## Hf2SnS6 (P-31m), sheet, 2 layers
HSE06+D3 results
electron effective mass: 0.36 electron masses

## ordered In₀.₂Ga₀.₈P (R3m, #160)
GGA-PBEsol results
electron effective mass: 0.13 electron masses

## InGa3AsPSb2 (I212121)
r²SCAN results
remark: doubtful: the gap is so narrow that the bands may be inverted
electron effective mass: 0.03 electron masses

## ZrTeS₄ (P2/m, #10), two-dimensional structure, 1-layer-thick film
r2SCAN+D3(BJ) results
remark: doubtful
electron effective mass: 0.22 electron masses

## ordered W₀.₂₅Mo₀.₇₅SeTe (Cm, #8), two-dimensional structure, 1-layer-thick film
rVV10 results
electron effective mass: 0.60 electron masses

## CdZn2Se2Te (P3m1)
rev-vdW-DF2 results
electron effective mass: 0.06 electron masses

## titanium(II) chloride (R3m, #160)
rVV10 results
electron effective mass: 1.29 electron masses

## ordered Al₀.₅Ga₃.₅C₃ (Pm, #6)
PBEsol+D3(BJ) results
remark: doubtful
electron effective mass: 0.22 electron masses

## KTl2Br3 (Immm)
HSE results
remark: doubtful
electron effective mass: 0.48 electron masses

## AgZnPO4 (I-4)
r2SCAN+rVV10 results
electron effective mass: 0.43 electron masses

## ordered Ga₀.₄Al₀.₆As₀.₈Sb₀.₂ (Imm2, #44)
DFT-LDA results
electron effective mass: 0.06 electron masses

## In2GaP2Sb (I-4m2)
r2SCAN+rVV10 results
electron effective mass: 0.05 electron masses